First-principles data

Q: What does r²SCAN give for an O atom (bonded to 3 In and 1 Zn; to 2 In and 2 Zn without the defect; 2.53 Å from the defect) at interstitial H (charge -1; as H on metal; nearest metals Zn at 1.6 Å, In at 1.9 Å, Zn at 2.4 Å, Zn at 2.7 Å and In at 2.8 Å) in amorphous ternary oxide containing indium and zinc in a mole ratio of 1 to 1 (remark: not checked against measurements; a learned potential made the glass; usually not the lowest form at this charge; without the cell's charged background, about 0.2 eV higher per unit of positive charge; with the core hole its sign may differ)?
A: The initial-state O 1s core-level binding energy shift relative to the O average in the defect-free film is -0.57 eV and the O 1s binding energy shift in the initial-state approximation, relative to the same atom without the defect is -0.29 eV.

Task: estimate the HSE06 ΔSCF result for an O atom (bonded to 2 Si at 1.64 to 1.65 Å with an angle of 141°; 0.1 Å into the Si from the interface) in a stack of HfSiO₄ layer on the (001) surface of silicon (remark: atoms' shifts narrowly missed their lab check; one small model of the interface; includes this model's interface dipole).
Answer: E_B − ⟨E_B⟩ for O 1s (average taken inside the amorphous HfSiO₄) -0.45 eV

Q: What does r2SCAN+rVV10 give for one Cu atom on free-standing pristine monolayer 1T-PtSe2 (remark: this method missed its lab check)?
A: The E_bind at the most favourable binding site, free-atom reference, positive when bound is 2.19 eV, the saddle-point energy for permeation relative to the free atom is -0.91 eV, the relative energy of the deepest site (zero: Cu atom in its bulk) is 1.95 eV and the energy at the through-sheet saddle point with respect to bulk copper is 3.22 eV.

Q: What does scalar-relativistic r2SCAN give for a single gas-phase pair of neutral Sc and Bi atoms (lowest electronic state found, the interaction energy over the bare nuclei's repulsion) (remark: not checked against measurements)?
A: The screening function of the repulsive pair potential at 0.7 Å is 0.0217, the screening function of the repulsive pair potential at 0.8 Å is 0.0151, the screening function of the repulsive pair potential at 0.9 Å is 0.0109 and the screening function of the repulsive pair potential at 1 Å is 0.00801.

Task: estimate the optB88-vdW//rev-vdW-DF2 result for AlCpCl2 adsorbed on Al-terminated Al3Ta(110) (remark: the same calculation in rev-vdW-DF2 missed its lab check).
Answer: binding energy to the surface (negative if bound) -2.45 eV and formation energy taking Al(s), CH₄(g), HCl(g) and H₂(g) as the reference states 0.97 eV

Q: What does HSE06 on r2SCAN+rVV10 geometries give for polar orthorhombic (Pca21) HfO₂ (clamped to the polar phase's (001) plane at +1% biaxial strain, in its own lowest orientation) (remark: not checked against measurements)?
A: The energy referenced to the polar Pca21 film is -2.7 meV per formula unit.

Q: What does ωB97M-V//ωB97X-D3(BJ) give for the gas-phase dissociation GeH2Me2⁺ → GeH2Me + CH3⁺ (remark: not checked against measurements)?
A: The ΔE of dissociation at 0 K is 3.49 eV.

Task: estimate the r2SCAN ΔSCF result for In on Si's site next to S on Si's site in diamond cubic Si in Fd-3m (charge +1, atom: In with 3 Si at 2.51 Å and 1 S at 2.73 Å, part of the defect) (remark: such values missed their lab check, which had only other elements; one k-point can split like atoms by about 0.3 eV).
Answer: In 3d core-level binding energy shift relative to substitutional In on the Si site in charge state -1 1.30 eV, In 3d initial-state CLS vs. In_Si (q = -1) 1.13 eV and In 3d XPS shift due to final-state effects (referenced to indium substituting for silicon in the -1 charge state) 0.17 eV

Task: estimate the HISS + transition-state theory with a kT/h prefactor result for V_O near the a-HfO₂/a-InGaZnO₄ interface (6.3 Å into the amorphous InGaZnO4 from interface 1, total charge +1, reaction: H in the O vacancy → the vacancy + H on a nearby anion) (remark: one path at one site in one model; not checked against measurements).
Answer: log₁₀ of the forward reaction rate (s⁻¹) including zero-point energy at 125 °C -5.8, log₁₀ of the forward reaction rate (s⁻¹) including zero-point energy at 400 °C 2.1, log10 of the reverse-reaction rate per second with zero-point vibrational energy correction, 125 °C -13.0 and log10 of the reverse-reaction rate per second with zero-point vibrational energy correction, 400 °C -2.2

Q: What does HSE give for Si-doped t-ZrO₂ (P42/nmc) with 6.25% cation substitution and 3.12% of O sites vacant, the vacancies left uncompensated (stress-free, one quasi-random Zr30Si2O62 cell) (remark: the same calculation in r2SCAN+rVV10 missed its lab check)?
A: The tr(ε^S)/3 (static, relative) is 53.2, the minimum principal value of the static relative permittivity tensor at fixed strain is 27.3, the intermediate principal component of the static permittivity tensor (clamped) is 42.5 and the largest principal low-frequency dielectric constant, clamped (fixed strain) is 89.7.

Task: estimate the LDA result for AlN (wurtzite), La content 33.3% of cation sites ((0001) film at -3% biaxial strain, one quasi-random Al32La16N48 cell) (remark: not checked against measurements).
Answer: longitudinal acoustic velocity along c (open circuit) 7.04 km s⁻¹

Q: What does HSE06 on r2SCAN geometries give for an O atom (bonded to 2 In and 1 Ga; 3.07 Å from the defect) at interstitial H (charge -1; as H on metal; nearest metals Ga at 1.7 Å, In at 2.0 Å, In at 2.7 Å, Ga at 3.0 Å and In at 3.6 Å) in amorphous ternary oxide containing indium and gallium in a mole ratio of 1 to 1 (remark: such values missed their lab check; a learned potential made the glass; usually not the lowest form at this charge)?
A: The ¹⁷O quadrupolar coupling constant C_Q is 4.36 MHz.

Task: estimate the r2SCAN+rVV10 result for the reaction Si-C + HCl → Si-Cl + H-C of one molecule with one Si-C bond in organosilicate glass (SiCOH) with 25% of the bridging O atoms replaced by CH₂ (Si₃₂C₁₆O₄₈H₃₂ supercell) (at one 1.87 Å bond picked for a low transition state, with the attacked Si bonded to 2 O and 2 C, and the leaving C to 2 H and 2 Si at angles of 109°, 110° and 111° to the bond) (remark: this method missed its lab check on reaction energies; the glass is a bond-switching model).
Answer: product-state energy with the free molecule plus empty glass as the zero of energy (negative = more stable) -0.07 eV

Q: What does HSE give for V_O with added F near the a-HfO₂/a-In₃GaZn₂O₈ interface (5.1 Å into the amorphous HfO2 from interface 1) (remark: one site in one model; shallow levels aren't counted)?
A: The stable defect charge from VBM to CBM of amorphous In₃GaZn₂O₈ is 1 e.

Task: estimate the r²SCAN result for a Ga atom (bonded to 4 O; 3.65 Å from the defect) at an O vacancy (charge 0; the missing O was bonded to 1 Ga and 2 Zn; nearest metals Ga at 1.5 Å, Zn at 1.7 Å, Zn at 2.8 Å, In at 3.1 Å and Ga at 3.6 Å) in amorphous InGaZnO₄ with a low mass density of 4.75 g cm⁻³ (remark: such values missed their lab check; a learned potential made the glass).
Answer: gallium-71 quadrupolar coupling C_Q 20.1 MHz and EFG asymmetry parameter η 0.72

Task: estimate the r²SCAN result for Ti/C co-substituted wurtzite AlN (4.17% of cation sites Ti, 4.17% of anion sites C) (stress-free, one quasi-random Al46Ti2C2N46 cell, single domain) (remark: the same calculation in r2SCAN+rVV10 missed its lab check).
Answer: piezo coefficient d33 5.4 pm/V, piezo coefficient d31 -2.1 pm/V, piezo coefficient d15 -2.1 pm/V and thin-film piezoelectric coefficient d33,f along c, substrate-clamped 4.17 pm/V

Q: What does rev-vdW-DF2//r2SCAN+rVV10 give for the etch reaction CaF2(s) + 2 NH3(g) → CaF2(NH3)2(g) of bulk CaF2 in Fm-3m (remark: only r2SCAN+rVV10 has a lab check's verdict)?
A: The ΔE_rxn per atom removed (overall reaction) is 2.39 eV.

Q: What does transition-state theory on HSE06-D3(BJ)//r2SCAN+rVV10 give for the reaction O-H* + AlMe2(OiPr) → O-AlMe(OiPr)* + CH4 (AlMe2(OiPr) = isopropoxodimethylaluminium) on amorphous Al₂O₃ surface bearing 7.2 OH groups per nm² (1.11 nm² cell, gas at 10 Pa) (remark: r2SCAN+rVV10 missed its lab check on sticking probabilities; includes a surface proton's move; one patch of a glass that a learned potential made; the slab has a lower form; with estimated vibrations)?
A: The log10(k/s⁻¹) from the adsorbed state at 250 °C is 6.2.

Task: estimate the PBEsol on HSE06 geometries result for the model's 41 O atoms bonded to three Zr in the amorphous ZrO2 in a stack of amorphous ZrO2 on amorphous Al2O3 (remark: atoms' shifts narrowly missed their lab check; one small model of the interface).
Answer: average initial-state O 1s core-level shift relative to the mean binding energy inside the amorphous ZrO₂ -0.04 eV, minimum initial-state O 1s core-level shift relative to the mean line inside the amorphous ZrO₂ -0.39 eV and O 1s ΔBE_max (initial state, vs. a-ZrO₂ interior mean) 0.43 eV

Task: estimate the r²SCAN result for slip by 1/2[1-10] on the (111) plane in cubic CdTe in F-43m (in the shuffle set, with 2×10²⁰ free holes per cm³) (remark: not checked against measurements).
Answer: γ_us (normal relaxation only) 478 mJ/m², normalized displacement at the GSFE curve maximum, with atoms relaxed only normal to the fault plane 0.5 and τ_max (relaxed only along the normal) 3.54 GPa

Q: What does harmonic transition-state theory on RPBE//rev-vdW-DF2 give for SiClF₃* → SiClF₂* + F* on the Si-terminated CoSi₂(111) surface?
A: The 300 °C reverse rate constant per site at unit coverages, log10(k/s⁻¹) is -0.6 and the reactive sticking coefficient at 300 °C (log10) is -16.8.

Task: estimate the RPBE on rescaled r2SCAN geometries result for a free-standing 2.95 nm thick (110) film of RuAl in Pm-3m (14 atomic layers, with 7.9 N atoms/nm² adsorbed in an ordered layer on the top face) (remark: not checked against measurements).
Answer: adsorption energy per N atom relative to ½ N₂ (negative = bound, no ZPE) 0.17 eV

Q: What does B2GP-PLYP-D3(BJ)//ωB97X-D3(BJ) give for gaseous InBrI (name: bromoiodoindium) (remark: not checked against measurements; probably a little low, as the bonds to iodine come out too short)?
A: The electron affinity (vertical) is 2.65 eV and the VDE (anion) is 3.54 eV.

Task: estimate the r2SCAN+rVV10 result for the band of the O-H stretch of OH bonded to Hf and Zr (one mode per cell) at the reacting site after the step O-H* + HfCl4 → O-HfCl3* + HCl on OH-terminated monoclinic ZrO₂(-111) (4.5 bridging OH nm⁻²) (1.3 nm² cell) (remark: such values missed their lab check in r2SCAN+rVV10; the product may have lower forms).
Answer: harmonic frequency ω 3797 cm^-1, Morse-corrected vibrational frequency 3608 cm^-1 and harmonic frequency of the deuterated isotopologue (D replacing H) 2763 cm^-1